Simulation summary

We ran HSE06 on the Ir4Al(101) surface [I4/m] (9.7 Å thick layer) (remark: doubtful: it includes the strain energy of another functional's geometry) and found that its surface energy is 3.0 J/m2.
We ran PBEsol on the ordered Mg0.5Zn0.5O(100) surface [P4/nmm] (9.0 Å thick layer) and found that its surface energy is 1.9 J/m2.
When the (100) surface of MoCo3Ni4 [I4/mmm] (8.7 Å film) is calculated with HSE06 (remark: doubtful: it includes the strain energy of another functional's geometry), the surface energy is 2.0 J/m2.
We ran r²SCAN+D3(BJ) on the BaSrPt(11-20) surface [P3m1] (8.8 Å thick layer) and found that its surface energy is 0.7 J/m2.